At the HSE level, Ti5Cr3C2N2 in No. 5 (on the lattice of Ti5Mo3C2N2) (remark: doubtful) shows a theoretical band-gap energy of 0.0 eV.

According to r²SCAN, pyrochlore-type In2Si2O7 has an average electron effective mass of 0.30 m₀.

At the EV93 level, LaTiO3 in No. 74 shows an average DOS within approximately ±0.2 eV of the Fermi level of 0.484 states/eV per atom.

According to rVV10, Hf4ZrS5Se5 in P3m1 has a V/N of 24 Å3/atom.

At the EAM (force field) level, Au2Cu3 in No. 12 shows a V/N of 14 Å3/atom.

At the r²SCAN level, TiV3Mn8 in No. 115 (remark: doubtful: a missing or small moment may come from starting with too little spin, or none) shows a ΔEf of 0.2 eV per atom.

At the r²SCAN level, In2AlAs2Sb in No. 164 (-1.5% biaxial strain in the (0001) plane, other dimensions held) shows an average DOS within approximately ±0.2 eV of the Fermi level of 0.390 states/eV per atom, a total energy per atom referenced to zero strain of 5.266 meV per atom and a mean in-plane stress (negative in compression) of -2.548 GPa.

According to vdW-DF, PtLi5 in No. 12 (on the lattice of PtAu5) has an average DOS within approximately ±0.2 eV of the Fermi level of 0.383 states/eV per atom.

According to GGA-PBEsol, Y2C3 in I-43d has an average DOS within approximately ±0.4 eV of the Fermi level of 0.357 states/eV per atom.

According to PBEsol+D3(BJ), BeCdGeO4 in No. 82 (remark: doubtful: it includes the strain energy of another functional's geometry) has a ΔEf of -1.9 eV per atom.

At the GGA-PBEsol level, SrMgAl3 in I-4m2 (remark: without LO-TO splitting) shows a highest phonon wavenumber at q = 0 (without LO–TO splitting) of 355 1/cm.

According to rVV10, C16H10HgN4O2 in No. 2 (at 4 GPa) has an average electron effective mass of 0.63 m₀.

According to GGA-PBEsol, ZrBi in No. 198 has an incompressibility of 102 GPa.

According to HSE06+D3, CH4N2Se in No. 129 (at 2 GPa) has a relative change in volume ΔV/V0 of -8.463 %.

According to GGA-PBEsol, FePt3 in No. 139 (+1.5% biaxial strain in the (001) plane, other dimensions held) has an average DOS within approximately ±0.2 eV of the Fermi level of 1.110 states/eV per atom, a mean carrier speed at the Fermi energy of 2.684 10⁵ m/s, a spin polarization near EF of -6.64 %, a maximum site-projected spin moment of 3.132 μB, a total energy per atom referenced to zero strain of 10.50 meV per atom and a mean in-plane stress (negative in compression) of 7.615 GPa. Experimentally, unstrained FePt3 (Cu3Au type, Pm-3m) has an ordered moment of 3.3 μB (for Fe, 0 K, saturation moment).

At the WC level, Si3Bi4 in P-43m shows a frequency of the lowest Γ-point optical mode (negative values denote imaginary frequencies) of 37.86 1/cm.